First-principles data

Hf on Al's site next to a vacancy of O in alpha-Al2O3 (R-3c) (charge 0, spin 1/2, about C1 symmetry, nucleus: O with 4 Al at 1.86 to 2.02 Å, 3.01 Å from the atom with the most spin) was studied in r2SCAN on HSE06 geometries (remark: in a test radical the isotropic part was over 25% off the all-electron value), where its isotropic ¹⁷O hyperfine coupling a equals -32.9 MHz and its axial ¹⁷O hyperfine coupling b (A∥ = a + 2b) equals -3.96 MHz.